[HSE06+D3] CS2 (P4_2/mnm, tetragonal), at 4 GPa: theoretical minimum vertical band gap = 3.260 eV